Simulation summary

gaseous RhFCl2, name: dichlorofluororhodium | ωB97M-V//ωB97X-D3(BJ) | ground-state multiplicity 3